Computed values

When Na on Ga's site in zinc-blende GaP (F-43m) is calculated with hybrid DFT (HSE06), the zero-phonon line for electron capture in charge state -1 is 1.43 eV, the reorganization energy for electron capture by the q = -1 defect is 0.22 eV, the mean phonon energy ħω for electron capture at q = -1 is 27 meV, the lower-bound estimate of the Huang–Rhys parameter S for electron trapping in charge state -1 is 8.2, the classical nonradiative multiphonon (NMP) barrier for electron capture in charge state -1 is 1.65 eV and the photoluminescence peak energy for radiative recombination of a conduction-band electron with the defect in charge state -1 is 1.21 eV.
We ran r2SCAN with HSE06 band edges on a gold interstitial defect (Au(i)) in bixbyite indium sesquioxide (Ia-3, no. 206) (remark: a lower state may be missing) and found that its zero-phonon line for electron capture in charge state +2 is 1.63 eV, its reorganization energy for electron capture by the q = +2 defect is 0.89 eV, its mean phonon energy ħω for electron capture at q = +2 is 44 meV, its lower-bound estimate of the Huang–Rhys parameter S for electron trapping in charge state +2 is 20.2, its classical nonradiative multiphonon (NMP) barrier for electron capture in charge state +2 is 0.15 eV and its PL FWHM (300 K, electron capture, initial charge +2) is 0.56 eV.
We ran r2SCAN with HSE06 band edges on interstitial Ta in GaAl7N8 (Cm) (an ordered alloy) (remark: a lower state may be missing) and found that its E_ZPL (hole capture, initial charge +1) is 2.92 eV, its Franck-Condon shift d_FC for capture of a hole by a center of charge +1 is 1.70 eV and its free-to-bound emission linewidth at 300 K (hole capture in charge state +1) is 0.76 eV.
When molybdenum-site iridium (IrMo) in 2H-molybdenum(IV) sulfide (P6_3/mmc, no. 194) is calculated with hybrid DFT (HSE06), the E_ZPL (hole capture, initial charge -1) is 0.83 eV, the Franck-Condon shift d_FC for capture of a hole by a center of charge -1 is 0.26 eV, the mean energy of the phonons coupled to hole capture by a centre of charge -1 is 17 meV, the classical barrier for nonradiative hole capture in charge state -1 is 0.32 eV, the emission maximum assuming radiative hole capture by a center of charge -1 is 0.57 eV and the free-to-bound emission linewidth at 300 K (hole capture in charge state -1) is 0.28 eV.
When nitrogen-site arsenic (AsN) in wurtzite aluminium nitride (P6_3mc, no. 186) is calculated with DD-RSH-CAM, the zero-phonon line for electron capture in charge state +1 is 4.61 eV, the reorganization energy for electron capture by the q = +1 defect is 0.72 eV, the mean phonon energy ħω for electron capture at q = +1 is 78 meV, the lower-bound estimate of the Huang–Rhys parameter S for electron trapping in charge state +1 is 9.3, the classical nonradiative multiphonon (NMP) barrier for electron capture in charge state +1 is 5.26 eV and the photoluminescence peak energy for radiative recombination of a conduction-band electron with the defect in charge state +1 is 3.89 eV.
We ran hybrid DFT (HSE06) on a phosphorus interstitial defect (P(i)) in B-niobia (remark: a lower state may be missing; an unsure finite-size correction; this method missed its lab check on levels) and found that its E_ZPL (hole capture, initial charge +4) is 3.16 eV, its Franck-Condon shift d_FC for capture of a hole by a center of charge +4 is 1.14 eV, its mean energy of the phonons coupled to hole capture by a centre of charge +4 is 79 meV, its lower limit on the Huang–Rhys factor for hole capture by a center of charge +4 is 14.3, its classical barrier for nonradiative hole capture in charge state +4 is 0.90 eV and its emission maximum assuming radiative hole capture by a center of charge +4 is 2.03 eV.
We ran DD-RSH-CAM on As on S's site in zinc-blende ZnS (F-43m) (remark: this method missed its lab check on levels) and found that its zero-phonon line for electron capture in charge state 0 is 2.55 eV, its reorganization energy for electron capture by the q = 0 defect is 0.53 eV, its mean phonon energy ħω for electron capture at q = 0 is 30 meV, its lower-bound estimate of the Huang–Rhys parameter S for electron trapping in charge state 0 is 17.8, its classical nonradiative multiphonon (NMP) barrier for electron capture in charge state 0 is 1.93 eV and its photoluminescence peak energy for radiative recombination of a conduction-band electron with the defect in charge state 0 is 2.02 eV.
We ran hybrid DFT (HSE06) on lead-site nickel (NiPb) in tetragonal lead titanium oxide (remark: this method missed its lab check on levels) and found that its E_ZPL (hole capture, initial charge -1) is 2.31 eV, its Franck-Condon shift d_FC for capture of a hole by a center of charge -1 is 1.30 eV, its mean energy of the phonons coupled to hole capture by a centre of charge -1 is 64 meV, its lower limit on the Huang–Rhys factor for hole capture by a center of charge -1 is 20.2, its classical barrier for nonradiative hole capture in charge state -1 is 0.20 eV and its emission maximum assuming radiative hole capture by a center of charge -1 is 1.01 eV.